First-principles data

According to r²SCAN ΔSCF on r²SCAN+rVV10 geometries, a surface Al atom (bonded to 3 O, and to O of the adsorbate; 0.3 Å above the adsorbate-free surface's top heavy atom) beside intact adsorbed acetone on bare α-Al2O3 (0001) substrate (adsorbate coverage of 0.73 per nm²) has a core-level Al 2p3/2 binding-energy shift (relative to the substrate's own line) of -0.22 eV, an initial-state part of the Al 2p3/2 shift (relative to the substrate's own line) of -0.64 eV and a final-state (screening) part of the Al 2p3/2 shift (relative to the substrate's own line) of 0.42 eV.